ilmenite-type manganese metastannate in R-3, no. 148 | r2SCANh | net magnetization: 0.0 μB per atom